a regular Si-N bond near the interface of nitrided SiO2 on the polar faces of 4H-SiC, 0.3 Å into the amorphous SiO2 from interface 1, the Si face, (0001), of 4H-SiC against nitrided SiO2, total charge 0, reaction: among the atoms of Si-N + HCl, a step that breaks Si-C and Cl-H and forms Si-Cl, Si-C and N-H
functional: RPBE
remark: one path at one site in one model; not checked against measurements
final-state energy relative to the isolated neutral site and gas-phase HCl: 1.35 eV

amorphous HfO2 on monolayer WS2, O dangling bond (backed by one Hf) (charge +1; 2.5 Å into the amorphous HfO2 from the interface; nearest its centre are O at 0.0 Å, O at 1.4 Å and Hf at 2.0 Å) in a stack
functional: PBEsol on HSE06+D3(BJ) geometries
remark: atoms' shifts narrowly missed their lab check; one small model of the interface; atoms move off their sites
initial-state O 1s core-level shift (CLS) in binding energy due to the defect for a single atom at 3.4 Å from its centre (higher in value of 2 inequivalent sites there): 0.18 eV
initial-state O 1s XPS shift produced by the defect at a single atomic site 3.5 Å from its center: 0.00 eV
defect-induced ΔEB(O 1s) (initial state, one atom 3.6 Å from the defect center, lower of 2 distinct values there): 0.21 eV
initial-state O 1s core-level shift (CLS) in binding energy due to the defect for a single atom at 3.6 Å from its centre (higher in value of 2 inequivalent sites there): 0.35 eV

Pd_4 on clean Si(100)-p(2×2) with buckled dimers, lowest form found, unreacted with the surface
functional: DFT-PBEsol
remark: the same calculation in r2SCAN+rVV10 missed its lab check; an atom lies within the surface; may include a change of the surface itself; includes the cost of raising sunken adatoms to the surface; the intact adatom is only metastable; rests on an intact structure that is metastable against reacting with the surface; the flat form isn't level
E_detach (one atom to an isolated adatom): 0.47 eV

C (Fd3̄m, No. 227), La_C, neutral, 1 unpaired electron
functional: r2SCAN + T-matrix and Boltzmann transport
remark: this method missed its lab check; leaves out scattering by the defect's spin or reorientation; rough, as its electronic state depends on the k-points; the force constants are rough
lattice contribution to the thermal conductivity at 300 K with 1 × 10¹⁷ defects per cm³: 2310 W/m-K
lattice component of the thermal conductivity at 300 K with 1 × 10¹⁸ defects per cm³: 2110 W/m-K
kL (300 K, defect conc. 1e19 cm⁻³): 1290 W/m-K
lattice thermal conductivity κL (300 K, 1e20 defects/cm³): 359 W/m-K

reaction Ir(C2H4)2(acac)* → Ir(CH3C(O)CC(CH3)O)(C2H4)2* + H* on Ir(211) precovered with 2.2 Si per nm², 1.82 nm² cell, acac: acetylacetonate
functional: harmonic transition-state theory on rev-vdW-DF2
remark: this method missed its lab check on clean surfaces' barriers; may be too fast, as any rise to the separated fragments isn't counted
log10 of the probability of reaction per surface impingement from the gas at 300 °C: 0.0

a-In-Zn-O (cation ratio In:Zn = 2:1), O atom (bonded to 2 In and 2 Zn at 1.97 to 2.23 Å), defect-free, quenched sample 6
functional: HSE06 on r2SCAN geometries
remark: such values missed their lab check; a learned potential made the glass
¹⁷O quadrupolar coupling constant C_Q: 2.03 MHz

BP (F-43m) with Mg on 1.56% of the B sites (6.7×10²⁰ cm⁻³), periodic array of neutral dopants, at the undoped r2SCAN lattice, no spin-orbit coupling
functional: LAK on r2SCAN geometries
remark: not checked against measurements; its carriers are neither clearly free nor bound
ΔE_CBM (doped minus undoped, host cores aligned): 0.041 eV
Bloch character retained by the conduction band edge: 96 %
proportion of the CBM wavefunction residing on Mg: 0.4 %

amorphous Si₃N₄ slab bearing 4.3 NH₂ and 4.3 NH per square nanometer of surface, etch step (*N)2SiF2 + HF(g) + H2O(g) → (*N)SiF3 + *NH + H2O(g) (HF breaking the Si-N back bond, with H2O as the proton's relay; once the site has reacted with 1 HF), at the Si that starts bonded to F at 1.59, F at 1.60, N at 1.71 and N at 1.73 Å, whose 1.71 Å bond breaks, 1.16 nm² cell
functional: rev-vdW-DF2//r2SCAN+rVV10
remark: r2SCAN+rVV10 missed its lab check on barriers; its edge-sharing tetrahedra may be unusually reactive; one patch of a glass that a learned potential made; one site of one small amorphous model; the surface is metastable, as it has a lower form
relative TS energy (separated reactants = 0): 0.10 eV
E(TS) − E(adsorbed products): 1.30 eV

rhombohedral Bi₂Se₃, Bᵢ
functional: r2SCAN+rVV10 with HSE06 band edges
remark: a lower state may be missing; spin-orbit coupling matters here, and is left out; this method missed its lab check
ε(3+/1+) − Ev: 0.69 eV
Ec − ε(3+/1+): 0.12 eV

Ru(0001), with a full layer of H in fcc hollows, surface Ru atom (bonded to 2 H and 9 Ru, and to Si of the adsorbate; 0.1 Å above the adsorbate-free surface's top heavy atom; one of 2 alike) beside intact adsorbed SiCl2, coverage 0.99 per nm²
functional: PBEsol ΔSCF on r2SCAN+rVV10 geometries
remark: its lab check passed, but had no case like this; a bond of the surface opens
EB(Ru 3d5/2) (EF = 0, calibrated to one experimental line): 279.76 eV
Ru 3d5/2 binding energy shift relative to the substrate peak: -0.23 eV

the reaction N2O* → NO* + N* on Mo(110) precovered with 8.9 Cl per nm², 1.12 nm² cell
functional: RPBE//rev-vdW-DF2
remark: the layer rearranges into a higher form than its reference, and a lower one may exist
reverse barrier referenced to the products adsorbed separately: 1.58 eV
transition-state energy relative to the gas-phase reactant: 0.72 eV

elementary step ZrHBr₃* → ZrBr₃* + H* on D0₂₃-type ZrAl₃(110) with Al termination
functional: harmonic transition-state theory on rev-vdW-DF2
remark: this method missed its lab check on barriers
200 °C forward rate constant, log10(k/s⁻¹): 6.7
300 °C forward rate constant, log10(k/s⁻¹): 7.9
400 °C forward rate constant, log10(k/s⁻¹): 8.8
300 °C reverse rate constant per site at unit coverages, log10(k/s⁻¹): 11.9

the reaction TiCl4* + SiH3* → TiCl3* + SiH3Cl* on Si/Ti-terminated Ti5Si3(0001)
functional: rev-vdW-DF2
remark: this method missed its lab check; the program warned about an electronic state; a much lower path may exist; only an estimate, as no saddle converged; further bonds break past the saddle
E_act vs. separately adsorbed reactants: 3.04 eV

fluorine incorporated in place of oxygen in the amorphous InGaZnO₄ network, at an O site originally bonded to Ga at 1.85 Å, Zn at 2.05 Å, In at 2.16 Å, In at 2.55 Å
functional: HSE06 (relaxed in HSE06)
remark: a learned potential made the glass; not checked against measurements; one site in one model
Fermi level, counted upwards from the conduction band minimum, at which the ion takes two electrons and parts into a neutral O vacancy and a distant ion (charge +1): 0.57 eV

the reaction SiH4* → SiH3* + H* on Co/Si-terminated CoSi(100) precovered with 3.4 CO per nm², 1.17 nm² cell
functional: harmonic transition-state theory on RPBE//rev-vdW-DF2
remark: it may split as it lands
200 °C forward rate constant, log10(k/s⁻¹): 11.5
300 °C forward rate constant, log10(k/s⁻¹): 11.9
400 °C forward rate constant, log10(k/s⁻¹): 12.1

silver interstitial close to the amorphous HfO₂/amorphous InGaZn₄O₇ interface, 3.7 Å into the amorphous InGaZn4O7 from interface 2, bonded to 4 O at charge +5, bonded to 3 O + 3 Zn at charge +1
functional: TASK
remark: one site in one model; one charge is only metastable; the glass itself may hold the carrier; includes a wider rearrangement of the stack; involves a charge at which the stack's own anions bond to each other; the defect moves or rebonds away from this site; not converged with the cell's size; its depth differs with its charge
trap energy ET − EV for the +5/+4 transition, with respect to the a-InGaZn₄O₇ valence band: -0.14 eV